formula & symmetry & functional & conduction-band effective mass [m_0] \\
\hline
Cs$_{2}$MnSnCl$_{6}$ & Fm$\bar{3}$m & r²SCAN+U+rVV10 & 0.56 \\
CaMgF$_{4}$ & P4/nbm & r2SCAN meta-GGA & 0.56 \\